According to r2SCAN+rVV10, Ce-doped polar orthorhombic Hf0.5Zr0.5O2 (Pca2₁) with Ce on 12.5% of cation sites (biaxially strained (+2%) (111) film, single Hf14Zr14Ce4O64 SQS, coherent polarization reversal through the tetragonal structure) (remark: not checked against measurements) has an energy barrier to polarisation reversal, ΔEb of 29.8 meV per formula unit, an energy offset of the reversed-polarization state from the starting state, without dopant migration of -4.6 meV per formula unit, a spontaneous polarization Ps (half the switched charge along c) of 42.7 μC/cm² and an out-of-plane spontaneous polarisation of 24.3 μC/cm².

At the r2SCAN+rVV10 on r2SCAN geometries level, one impact of a neutral 5 eV F atom on freely suspended single-layer graphene (incident along the normal, aimed at a point 0.1 Å from the highest C atom, on a line that passes 0.10 Å from C at the top and 1.36 Å from C at the top, slab at 0 K, at the moment of the greatest force on the projectile) (remark: not checked against measurements; one trajectory, not a mean) shows an E_pot relative to the resting slab plus the isolated projectile of 3.03 eV.

At the optB88-vdW//rev-vdW-DF2 level, the elementary step *Si(CH3)3(OC(CF3)(CHC(CF3)(O))) → *Si(CH3)2(OC(CF3)(CHC(CF3)(O))) + *CH3 over Cu(111) (remark: not checked against measurements) shows a reaction energy relative to isolated adsorbed species, without coadsorbate interactions of 0.82 eV.

At the optB88-vdW//rev-vdW-DF2 level, the surface reaction SiH2Cl2* → SiH2Cl* + Cl* over CoSi(100) (Co/Si termination) at an iPr-dad coverage of 0.6 per nm² (1.56 nm² cell, iPr-dad: 1,4-diisopropyl-1,4-diazabutadiene) (remark: not checked against measurements; an adsorbed state may be short-lived) shows a reaction energy relative to isolated adsorbed species, without coadsorbate interactions of -0.13 eV.

At the PW6B95-D3(BJ)//ωB97X-D3(BJ) level, the product complex of the gas-phase ligand exchange WO(CH3)3F + Al(CH3)3 → WO(CH3)4 + Al(CH3)2F (singlet) (remark: not checked against measurements) shows a ΔH_298 with respect to the isolated reactants of -130.0 kJ/mol.

At the r2SCAN ΔSCF on HSE06+D3(BJ) geometries level, an added F atom (bonded to 2 Al at 1.77 to 2.04 Å with an angle of 126°; 2.0 Å into the amorphous Al2O3 from the interface) at an O dangling bond (backed by two Al) with F in place of the O (charge 0; 2.0 Å into the amorphous Al2O3 from the interface) in a stack of amorphous Al2O3 on single-layer MoS2 (remark: atoms' shifts narrowly missed their lab check; one small model of the interface) shows a F 1s binding energy referenced to the valence band maximum of monolayer MoS2, single-line calibrated of 684.87 eV.

According to r2SCAN+rVV10, an O vacancy with 2 La in place of 2 Hf beside it near the interface of amorphous HfO2 on monolayer WS2 (1.1 Å into the amorphous HfO2 from interface 1) (remark: one site in one model; a metastable level in HSE06; a nearby site is lower; a lower state of another sort isn't counted; involves a charge at which the stack's own anions bond to each other; the same calculation in HSE06 missed its lab check) has a defect level (+2/+1) above the valence band edge of monolayer WS2 of 0.20 eV.

According to r2SCAN ΔSCF, an In atom (with a share of the trapped electrons; neighbours O at 2.13, 2.18, 2.20 and 2.23 Å; nearest metal In at 2.85 Å; 1.86 Å from the defect) at an O vacancy holding one H (charge -1; as H on metal; the missing O was bonded to 3 In; nearest metals In at 1.9 Å, In at 2.0 Å, In at 2.7 Å, Zn at 3.0 Å and Zn at 3.1 Å) in amorphous ternary oxide containing indium and zinc in a mole ratio of 2 to 1 (remark: not checked against measurements; a learned potential made the glass; it may ionize in a larger cell; metals trap two of the electrons, and in HSE06 such forms are almost never as stable as charge +1; without the cell's charged background, about 0.2 eV higher per unit of positive charge) has a XPS chemical shift ΔEb of the In 3d level relative to its mean in the defect-free film of -0.43 eV.